First-principles data

At the r²SCAN level, SrMgAgSn₂ (space group I-4m2, No. 119) (+3% [001] uniaxial strain) shows an a of 4.608 Å, a unit-cell parameter c of 12.68 Å, a ρ_calc of 5.642 g/cm3, a mean nearest-neighbour (NN) spacing of 3.016 Å, a shortest Sr–neighbor distance in the first coordination shell of 3.562 Å and a longest Sr bond length in the first coordination shell of 3.918 Å.
According to r²SCAN, InTaO₄ (indium orthotantalate) (space group C2/m, No. 12) (+0.75% [010] uniaxial strain) has an a of 13.20 Å, a b of 3.918 Å, a unit-cell parameter c of 6.941 Å, a ρ_calc of 6.973 g/cm3, a mean nearest-neighbour (NN) spacing of 1.948 Å and a shortest Ta–neighbor distance in the first coordination shell of 1.813 Å.
According to HSE06+D3, Sb2S2Se (space group R-3m) has an a of 3.915 Å, a unit-cell parameter c of 28.65 Å, a ρ_calc of 5.064 g/cm3 and a mean nearest-neighbour (NN) spacing of 2.714 Å.
According to r²SCAN, TiVPd₂Si₄ (space group P4/mmm, No. 123) has an a of 4.072 Å, a unit-cell parameter c of 6.568 Å, a ρ_calc of 6.466 g/cm3 and a mean nearest-neighbour (NN) spacing of 2.587 Å.
According to r²SCAN, YScIn₂N₄ (space group Pmm2, No. 25) (-3% [001] uniaxial strain) has an a of 3.344 Å, a b of 4.774 Å, a unit-cell parameter c of 6.352 Å, a ρ_calc of 6.869 g/cm3, a mean nearest-neighbour (NN) spacing of 2.285 Å and a shortest N–neighbor distance in the first coordination shell of 2.265 Å.
According to HSE06+D3, alpha-tungsten(VI) chloride (under 2 GPa) has an a of 5.953 Å, a unit-cell parameter c of 16.34 Å, a ρ_calc of 3.940 g/cm3, a mean nearest-neighbour (NN) spacing of 2.272 Å, a shortest Cl–neighbor distance in the first coordination shell of 2.272 Å and a longest Cl bond length in the first coordination shell of 2.272 Å. In experiments on WCl6 (R-3) at ambient pressure, the density is 3.52 g/cm³ (288 to 298 K). In experiments on WCl6 (α, R-3) at ambient pressure, a = 6.1, c = 16.71 Å.
At the r²SCAN level, Cs₂SeI₄ (space group I4/mmm, No. 139) (-2.4% (001) biaxial strain) shows an a of 8.254 Å, a unit-cell parameter c of 10.55 Å, a ρ_calc of 3.939 g/cm3, a mean nearest-neighbour (NN) spacing of 3.145 Å, a shortest Se–neighbor distance in the first coordination shell of 2.829 Å and a longest Se bond length in the first coordination shell of 2.829 Å.
At the r²SCAN level, SnSi6C (space group P-42m) (-2.4% biaxial strain in the (001) plane) shows an a of 5.213 Å, a unit-cell parameter c of 5.337 Å, a ρ_calc of 3.426 g/cm3, a mean nearest-neighbour (NN) spacing of 2.146 Å, a shortest Sn–neighbor distance in the first coordination shell of 2.464 Å and a longest Sn bond length in the first coordination shell of 2.464 Å.
According to PBEsol, BaCa₄Te₅ (space group C2/m, No. 12) has an a of 15.07 Å, a b of 4.540 Å, a unit-cell parameter c of 11.15 Å, a ρ_calc of 4.679 g/cm3, a mean nearest-neighbour (NN) spacing of 3.154 Å and an angle β between the conventional lattice vectors a and c of 119.5 °.
According to HSE06, K₂Li₂SeTe (space group P4mm, No. 99) has an a of 4.661 Å, a unit-cell parameter c of 7.509 Å, a ρ_calc of 3.040 g/cm3, a mean nearest-neighbour (NN) spacing of 2.947 Å and an average bond length from Se to its 4 closest atoms of 2.697 Å.
According to r²SCAN, RbLiTe (space group P4/nmm, No. 129) has an a of 4.957 Å, a unit-cell parameter c of 7.954 Å, a ρ_calc of 3.739 g/cm3 and a mean nearest-neighbour (NN) spacing of 3.141 Å.
At the HSE06 level, CsNaPo (space group P4/nmm) shows an a of 5.445 Å, a unit-cell parameter c of 8.788 Å, a ρ_calc of 4.650 g/cm3, a mean nearest-neighbour (NN) spacing of 3.506 Å and an average bond length from Po to its 4 closest atoms of 3.253 Å.
According to r²SCAN, RuAl2 (space group I4/mmm) has an a of 3.122 Å, a unit-cell parameter c of 8.444 Å, a ρ_calc of 6.255 g/cm3, a mean nearest-neighbour (NN) spacing of 2.584 Å and an average bond length from Al to its 14 closest atoms of 2.796 Å. Experimentally, RuAl2 (Fddd) has a density of 6.206 g/cm³ (X-ray).
At the r²SCAN level, InAlS₂ (space group C2/c, No. 15) shows an a of 9.934 Å, a b of 8.328 Å, a unit-cell parameter c of 5.879 Å, a ρ_calc of 3.444 g/cm3, a mean nearest-neighbour (NN) spacing of 2.427 Å and an angle β between the conventional lattice vectors a and c of 125.3 °.
According to r²SCAN, FeIr₂Rh (space group I-4m2, No. 119) (under 6 GPa) has an a of 3.775 Å, a unit-cell parameter c of 7.520 Å, a ρ_calc of 16.83 g/cm3, a mean nearest-neighbour (NN) spacing of 2.664 Å, a shortest Rh–neighbor distance in the first coordination shell of 2.664 Å and a longest Rh bond length in the first coordination shell of 2.669 Å.
According to HSE06, Ba₅Ta₄O₁₅ (space group P-3m1, No. 164) (-1.6% [1-100] uniaxial strain) has an a of 5.728 Å, a unit-cell parameter c of 11.91 Å, a ρ_calc of 8.014 g/cm3, a mean nearest-neighbour (NN) spacing of 2.083 Å, a shortest Ta–neighbor distance in the first coordination shell of 1.844 Å and a longest Ta bond length in the first coordination shell of 2.077 Å. In the lab, unstrained Ba5Ta4O15 (Ba5Ta4O15 type, P-3m1) shows a = 5.79, c = 11.75 Å.